DFT results

At the r²SCAN level, a TiSi/Si(111) Schottky junction shows an interfacial energy σ of 1.32 J/m².
At the r²SCAN level, a Na/CdZnTe2(110) Schottky junction shows an interfacial energy σ of -2.91 J/m².
According to r²SCAN, a Cr3Si/ZnSe(110) Schottky junction has an interfacial energy σ of 2.34 J/m².
At the r²SCAN level, a Ba/Ge(110) Schottky junction shows an interfacial energy σ of -1.33 J/m².
According to r²SCAN, Mo3Ge on Si(110) has an interfacial energy σ of 1.11 J/m².
At the r²SCAN level, an Os/ZnSe(110) Schottky junction shows an interfacial energy σ of 2.45 J/m².
At the r²SCAN level, a Ru/AlGaAs2(001) Schottky junction shows an interfacial energy σ of 1.42 J/m².
According to r²SCAN, Cr on SiGe(001) has an interfacial energy σ of 1.05 J/m².
At the r²SCAN level, α-FeSi2 on InGaAs2(001) shows an interfacial energy σ of 2.07 J/m².
According to r²SCAN, a Mo/InP(100) Schottky junction has an interfacial energy σ of 0.707 J/m².
According to r²SCAN, a Sc/BAs(001) Schottky junction has an interfacial energy σ of -2.77 J/m².
According to r²SCAN, a Tm/GaAs(100) Schottky junction has an interfacial energy σ of -3.65 J/m².
According to r²SCAN, an Y/Cd2SeTe(110) Schottky junction has an interfacial energy σ of -2.26 J/m².
At the r²SCAN level, an Au/BAs(001) Schottky junction shows an interfacial energy σ of 0.655 J/m².
At the r²SCAN level, Y3Si5 on InP(001) shows an interfacial energy σ of -0.0783 J/m².
At the r²SCAN level, the interphase boundary between Au and Ru shows an interfacial energy γ of 1.06 J/m² and an ideal work of adhesion of 2.66 J/m².
According to r²SCAN, an Au/InAs(110) Schottky junction has an interfacial energy σ of 0.498 J/m².
According to r²SCAN, a K/Cd2SeTe(001) Schottky junction has an interfacial energy σ of -1.90 J/m².
At the r²SCAN level, a VGe2/Si(111) Schottky junction shows an interfacial energy σ of 0.918 J/m².
According to r²SCAN, a MoSi2/InAlP2(001) Schottky junction has an interfacial energy σ of 1.76 J/m².
At the r²SCAN level, Ca on AlAs(001) shows an interfacial energy σ of -2.31 J/m².
At the r²SCAN level, Gd on InAs(110) shows an interfacial energy σ of -3.72 J/m².
According to r²SCAN, an Ag/In2AsP(110) Schottky junction has an interfacial energy σ of 0.724 J/m².
According to r²SCAN, ErAs on Ga2AsP(001) has an interfacial energy σ of 1.03 J/m².
At the r²SCAN level, PdSi on InAlAs2(001) shows an interfacial energy σ of 0.667 J/m².
At the r²SCAN level, a Cr3Si/Ga2AsP(110) Schottky junction shows an interfacial energy σ of 1.99 J/m².
According to r²SCAN, Yb on AlAs(001) has an interfacial energy σ of -1.58 J/m².
At the r²SCAN level, an IrGe/Si(110) Schottky junction shows an interfacial energy σ of -0.0705 J/m².
According to r²SCAN, a Lu3Si5/BAs(001) Schottky junction has an interfacial energy σ of 0.284 J/m².
According to r²SCAN, a Pb/InAlP2(001) Schottky junction has an interfacial energy σ of 0.599 J/m².
At the r²SCAN level, a TaSi2/AlAs(001) Schottky junction shows an interfacial energy σ of 1.83 J/m².
According to r²SCAN, MoSi2 on GaSb(110) has an interfacial energy σ of 1.74 J/m².